Computed values

PET-OMat-S (machine-learned potential) gives a (0 1 0) slab of Ag3MnF7 (Cm) (7.1 Å thick film) a specific surface energy of 0.27 J/m^2.